crystal  system  theory  remark  isotropic hyperfine parameter A_iso of ¹⁴N [MHz]  dipolar hyperfine coupling T of ¹⁴N (A∥ = A_iso + 2T) [MHz]
AlN  chromium on the aluminum site (Cr_Al), charge +2, spin 1/2, about Cs symmetry, nucleus: N with 1 Cr at 1.80 Å and 3 Al at 1.97 to 1.99 Å, 1.8 Å from the atom with the most spin, mean of 2 alike  r²SCAN on HSE06 geometries  in a test radical the isotropic part was over 25% off the all-electron value  -3.33  2.42